{"formula": "am-Ga2O3", "case": "Ga atom (bonded to 5 O and 1 H; to 5 O without the defect; 1.74 Å from the defect) at an O vacancy holding one H (charge +1; as H on metal; the missing O was bonded to 3 Ga; nearest metals Ga at 1.7 Å, Ga at 1.9 Å, Ga at 2.1 Å, Ga at 3.3 Å and Ga at 3.4 Å)", "xc": "LAK on r2SCAN geometries", "remark": "such values missed their lab check; a learned potential made the glass", "⁷¹Ga quadrupole coupling C_Q (eQV_zz/h) [MHz]": -16.2}
{"formula": "IrAl(100)-Al (CsCl prototype), flat clean surface", "case": "primitive surface cell", "xc": "PBEsol + Boltzmann transport", "remark": "the same calculation in r2SCAN missed its lab check on pure metals", "diffuse scattering fraction 1 - p (0 for specular scattering)": 0.007, "Δρ·d per surface, thick-film limit [μΩ cm nm]": 0.34, "diffuse fraction (1 − p) for the unrelaxed atomic positions, 0 for mirror-like reflection": 0.010, "(ρ_film − ρ_0)·t/2 for a thick film with two identical, totally diffuse surfaces [μΩ cm nm]": 48.34}
{"formula": "Al surface vacancy on Al/Zr-terminated L1_2-Zr3Al(111)", "case": "ideal cut", "xc": "RPBE", "remark": "not checked against measurements", "300 °C effective formation energy referred to the bulk crystal at stoichiometry [eV]": 0.79}
{"formula": "α-cristobalite SiO2(101) with 4.9 single silanols per nm²", "case": "C atom (in a molecule with no bond to the surface; bonded to 3 H and C) of intact adsorbed BuPO3H2, coverage 0.61 per nm²", "xc": "PBEsol ΔSCF on r2SCAN+rVV10 geometries", "remark": "not checked against measurements", "core-level C 1s binding-energy shift (relative to C bonded to 3 H and C in gaseous BuPO3H2) [eV]": -0.31}
{"formula": "H2O on (2×2)-reconstructed InP(100) with one H per surface P dimer", "case": "coverage 0.72 per nm², intact", "xc": "RPBE-D3//r2SCAN+rVV10", "remark": "not checked against measurements", "energy of adsorption, negative when adsorption is favorable [eV]": -0.35}
{"formula": "zircon-type ZrSiO4", "case": "Zr vacancy (V(Zr)), charge +1, spin 1/2, about C1 symmetry, nucleus: O with 1 Si at 1.63 Å and 2 Zr at 2.11 to 2.32 Å, 2.77 Å from the atom with the most spin", "xc": "HSE06", "remark": "the state is in doubt", "smallest-magnitude principal value of the ¹⁷O hyperfine tensor [MHz]": -0.45, "¹⁷O HFC principal value A_ii (second largest in magnitude) [MHz]": -0.58, "largest-magnitude principal value of the ¹⁷O hyperfine tensor [MHz]": -16.1, "core correction A_1c to the ¹⁷O Fermi-contact hyperfine coupling [MHz]": 4.04}
{"formula": "non-crystalline InGaZnO4 formed by cooling at 3 kelvin per picosecond", "case": "O atom (bonded to 2 Ga and 2 Zn; 3.10 Å from the defect) at an O vacancy holding two H (charge +2; as one H on metal and a hydroxyl; the missing O was bonded to 1 In, 1 Ga and 1 Zn; nearest metals In at 2.0 Å, Ga at 2.0 Å, Zn at 2.5 Å, Zn at 2.9 Å and Ga at 2.9 Å)", "xc": "LAK on r2SCAN geometries", "remark": "such values missed their lab check; a learned potential made the glass", "C_Q (e²qQ/h) of ¹⁷O [MHz]": 3.00}
{"formula": "a-InZnO (In:Zn = 1:2)", "case": "In atom (bonded to 6 O; 3.96 Å from the defect) at an O vacancy holding one H (charge -1; as H on metal; the missing O was bonded to 4 In; nearest metals In at 1.9 Å, In at 2.2 Å, In at 2.3 Å, In at 2.7 Å and Zn at 2.9 Å)", "xc": "LAK on r2SCAN geometries", "remark": "such values missed their lab check, which had only other elements; a learned potential made the glass; it may ionize in a larger cell; metals trap two of the electrons, and in HSE06 such forms are almost never as stable as charge +1", "quadrupole coupling constant C_Q of ¹¹⁵In [MHz]": -139}
{"formula": "amorphous In-Ga-Zn oxide (In:Ga:Zn = 4:1:1)", "case": "H atom (neighbours Zn at 1.66 Å (which has 3 O), In at 2.07 Å (5 O); nearest O at 2.55 and 2.58 Å) at interstitial H (charge -1; as H on metal; nearest metals Zn at 1.7 Å, In at 2.1 Å, Ga at 2.2 Å, In at 3.2 Å and In at 3.7 Å)", "xc": "r2SCAN", "remark": "such values missed their lab check, which had only other elements; a learned potential made the glass; usually not the lowest form at this charge; includes a lasting rearrangement of the glass", "C_Q (e²qQ/h) of ²H [MHz]": 0.052, "EFG asymmetry parameter η": 0.50}
{"formula": "hydrogenated amorphous silicon carbonitride (SiCN:H) with 39% H (modelled as Si36N22C28H54)", "case": "reaction Si-C + HF → Si-F + H-C of one molecule with one Si-C bond, at one 1.85 Å bond picked as typical, with the attacked Si bonded to 1 H, 1 N and 2 C, and the leaving C to 1 H and 3 Si at angles of 106°, 110° and 116° to the bond", "xc": "r2SCAN on r2SCAN+rVV10 geometries", "remark": "barely checked against measurements; the glass is a bond-switching model; probably about 0.2 eV too low, to judge by coupled cluster on molecules", "transition state energy E_TS (referenced to the free gas and pristine glass) [eV]": 1.87, "activation energy E_a from the lowest-energy pre-reaction state at the bond [eV]": 2.44}
{"formula": "otherwise clean Si(001)-(2×1) with a Ge top layer", "case": "reaction BH* → B* + H* (decomposition of an adsorbed fragment; the group's H moves to a surface Ge atom that is two bonds from its site) bridging the two atoms of one dimer (Ge and Ge), 2.36 nm² cell", "xc": "r2SCAN+rVV10", "remark": "this method missed its lab check on barriers; other bonds change too", "reverse reaction barrier [eV]": 1.62}
{"formula": "monoclinic HfO2", "case": "W at an interstitial site (W(i)), charge -3, spin 1/2, about C1 symmetry, nucleus: O with 4 Hf at 2.18 to 2.29 Å and 1 W at 2.23 Å, 2.23 Å from the atom with the most spin", "xc": "HSE06", "remark": "this charge is never the stable one", "smallest-magnitude principal value of the ¹⁷O hyperfine tensor [MHz]": -37.6, "¹⁷O HFC principal value A_ii (second largest in magnitude) [MHz]": -38.3, "largest-magnitude principal value of the ¹⁷O hyperfine tensor [MHz]": -48.6, "core correction A_1c to the ¹⁷O Fermi-contact hyperfine coupling [MHz]": 2.22}